DFT results

formula; space group; method; result
Li2OsIr4Zn; P-6m2, #187; r²SCAN; "ρ 15.60 g/cm3; energy above the lowest-energy combination of other phases 116 meV/atom; cohesive energy 5.27 eV/atom; DOS at the Fermi level 0.77 per eV per atom"
Si3H2Se; C2/m, #12; r²SCAN+rVV10; "ρ 2.29 g/cm3; energy above the lowest-energy combination of other phases 80 meV/atom; cohesive energy 3.69 eV/atom"
KCuH3; I4/mmm, #139; r²SCAN; "ρ 2.97 g/cm3; energy above the lowest-energy combination of other phases 90 meV/atom; cohesive energy 2.42 eV/atom"
LaIrGe2; Cmcm, #63; r²SCAN; "ρ 9.48 g/cm3; energy above the lowest-energy combination of other phases -24 meV/atom; cohesive energy 5.59 eV/atom; DOS at the Fermi level 0.48 per eV per atom"